When the gas-phase oxidative-addition pathway from NiCl$_2$ + CH$_4$ to NiH(CH$_3$)Cl$_2$ is calculated with ωB97X-V (remark: a species has a lower, rearranged form), the net atomic charge of Ni in the product from Hirshfeld population analysis is 0.23 e.